{"formula": "Ga4P2AsSb", "sg": "Cm", "xc": "GGA-PBEsol", "mean distance from Ga to its 4 nearest neighbours [Å]": 2.455}
{"formula": "Al2Ga2P2AsSb", "sg": "C2", "case": "1:1 superlattice", "xc": "GGA-PBEsol", "mean distance from Ga to its 4 nearest neighbours [Å]": 2.459, "mean distance from Al to its 4 nearest neighbours [Å]": 2.462}